With r2SCAN+rVV10, we obtain for SnLi2Cs3I9 (P-3m1, no. 164) a mean Bader charge (Cs) of 0.85 e, a mean Bader charge (Li) of 0.90 e, a mean Bader charge (Sn) of 1.33 e and a mean Bader charge (I) of -0.63 e. With DFT (r2SCAN), we obtain for Au2CaGe2 (I4/mmm, no. 139) a mean Bader charge (Ca) of 1.48 e, a mean Bader charge (Au) of -0.91 e and a mean Bader charge (Ge) of 0.17 e. Calculations on Sc2CrCo3 (P63/mmc) with DFT (r2SCAN) yield a mean Bader charge (Sc) of 1.44 e, a mean Bader charge (Cr) of -0.05 e and a mean Bader charge (Co) of -0.94 e. With DFT (r2SCAN), we obtain for InAuLu (P-62m, no. 189) a mean Bader charge (Lu) of 1.69 e, a mean Bader charge (Au) of -1.71 e and a mean Bader charge (In) of 0.02 e. With r2SCAN+rVV10, we obtain for TlMgSbI6 (P312) a mean Bader charge (Tl) of 0.62 e, a mean Bader charge (Mg) of 1.68 e, a mean Bader charge (Sb) of 1.07 e and a mean Bader charge (I) of -0.56 e. With r2SCAN+rVV10, we obtain for AuCuRb2Br2Cl4 (I4/mmm, no. 139) a mean Bader charge (Rb) of 0.88 e, a mean Bader charge (Cu) of 0.76 e, a mean Bader charge (Au) of 0.72 e, a mean Bader charge (Br) of -0.59 e and a mean Bader charge (Cl) of -0.52 e. With DFT (r2SCAN), we obtain for FeNb3Ta4 (P4/mmm, no. 123) a mean Bader charge (Ta) of 0.11 e, a mean Bader charge (Nb) of 0.10 e and a mean Bader charge (Fe) of -0.76 e. With r2SCAN+rVV10, we obtain for Ba2AuBi (Fm-3m) a mean Bader charge (Ba) of 1.28 e, a mean Bader charge (Au) of -1.03 e and a mean Bader charge (Bi) of -1.52 e. With DFT (r2SCAN), we obtain for ReKCsF6 (P-31c, no. 163) a mean Bader charge (Cs) of 0.95 e, a mean Bader charge (K) of 0.91 e, a mean Bader charge (Re) of 2.52 e and a mean Bader charge (F) of -0.73 e. With r2SCAN+U+rVV10, we obtain for VK4Br6 (R-3c, no. 167) a mean Bader charge (K) of 0.85 e, a mean Bader charge (V) of 1.35 e and a mean Bader charge (Br) of -0.79 e. Calculations on Li2Mn5P4O16 (P-1, no. 2) with r2SCAN+U yield a mean Bader charge (Li) of 0.92 e, a mean Bader charge (Mn) of 1.59 e, a mean Bader charge (P) of 3.87 e and a mean Bader charge (O) of -1.58 e. With DFT (r2SCAN), we obtain for ZnPt2Si2 (C2/m, no. 12) a mean Bader charge (Pt) of -1.24 e, a mean Bader charge (Zn) of 0.60 e and a mean Bader charge (Si) of 0.94 e. With DFT (r2SCAN), we obtain for Ti3Te (Pm-3m) a mean Bader charge (Ti) of 0.57 e and a mean Bader charge (Te) of -1.70 e. Calculations on In11Se16 (P-4m2, no. 115) with r2SCAN+rVV10 yield a mean Bader charge (In) of 1.20 e and a mean Bader charge (Se) of -0.82 e. With r2SCAN+U+rVV10, we obtain for MoFrBr6 (C2/c, no. 15) a mean Bader charge (Fr) of 0.87 e, a mean Bader charge (Mo) of 1.82 e and a mean Bader charge (Br) of -0.45 e. Calculations on TiV5Pt2 (P-4m2) with DFT (r2SCAN) yield a mean Bader charge (Ti) of 1.21 e, a mean Bader charge (V) of 0.71 e and a mean Bader charge (Pt) of -2.38 e. With DFT (r2SCAN), we obtain for ZnPt4La2Ge3 (P-4m2, no. 115) a mean Bader charge (La) of 1.67 e, a mean Bader charge (Pt) of -1.12 e, a mean Bader charge (Zn) of 0.38 e and a mean Bader charge (Ge) of 0.25 e. With DFT (r2SCAN), we obtain for Ca2Mn2Si2C (C2/m) a mean Bader charge (Ca) of 1.39 e, a mean Bader charge (Mn) of 0.42 e, a mean Bader charge (Si) of -1.07 e and a mean Bader charge (C) of -1.47 e. Calculations on Zn3Cu12Si (P4/mmm, no. 123) with DFT (r2SCAN) yield a mean Bader charge (Cu) of -0.06 e, a mean Bader charge (Zn) of 0.23 e and a mean Bader charge (Si) of 0.04 e. Calculations on Pt7RhB3 (Cm, no. 8) with DFT (r2SCAN) yield a mean Bader charge (Rh) of 0.07 e, a mean Bader charge (Pt) of -0.19 e and a mean Bader charge (B) of 0.42 e. Calculations on Y6C2OSe3 (C2/m, no. 12) with DFT (r2SCAN) yield a mean Bader charge (Y) of 1.79 e, a mean Bader charge (C) of -2.37 e, a mean Bader charge (O) of -1.57 e and a mean Bader charge (Se) of -1.47 e. With DFT (r2SCAN), we obtain for Sc5Ga3 (P63/mcm) a mean Bader charge (Sc) of 1.37 e and a mean Bader charge (Ga) of -2.28 e. Calculations on CaSr5S6 (C2/m, no. 12) with r2SCAN+rVV10 yield a mean Bader charge (Sr) of 1.52 e, a mean Bader charge (Ca) of 1.54 e and a mean Bader charge (S) of -1.52 e. Calculations on Al7BN8 (Cm, no. 8) with DFT (r2SCAN) yield a mean Bader charge (Al) of 2.49 e, a mean Bader charge (B) of 2.16 e and a mean Bader charge (N) of -2.44 e.